Ga2SbAs (I-42d); the Wannier-Mott model (on r2SCAN's masses and permittivity); binding energy of the exciton by the Wannier-Mott model 0.002 eV; radius of the exciton by the Wannier-Mott model 240.7 Å